Simulation summary

InGaZnO4 in a low-density amorphous state at 5.53 g/cm³, O atom (bonded to 1 Ga and 3 Zn; 3.95 Å from the defect) at an O vacancy (charge 0; the missing O was bonded to 1 In, 1 Ga and 1 Zn; nearest metals Ga at 1.5 Å, Zn at 1.7 Å, In at 2.1 Å, Ga at 2.8 Å and Ga at 3.3 Å) | DFT-r2SCAN (remark: not checked against measurements; a learned potential made the glass; with the core hole its sign may differ) | ΔE_B(O 1s, initial state) with respect to the pristine-film O average: 0.10 eV | change in the atom's initial-state O 1s binding energy on introducing the defect: 0.03 eV